trigonal Er2O2Se (space group #164), (0001) face, outermost layer O, subsurface Er, from the bulk band edges | DFT-HSE06 (remark: 4f levels left out) | ionization potential 5.02 eV
rhombohedral IrLa6O12 (space group #148), (10-11) face, outermost layer O, subsurface LaO, from the bulk band edges | DFT-HSE06 | ionization potential 5.98 eV
monoclinic Al7CoBi4O18 (space group #3), (1 0 0) face, outermost layer Bi, subsurface AlO4, from the bulk band edges | r2SCAN+U | ionization potential 5.05 eV
orthorhombic CdSb2 (space group #33), (1 1 0) face, outermost layer Cd, subsurface CdSb2, from the bulk band edges | r2SCAN+rVV10 | ionization potential 4.62 eV